We ran v2-sregTM on Zr2In2C (R-3m) and found that its N(E) within ~0.2 eV of EF is 0.437 states/eV per atom.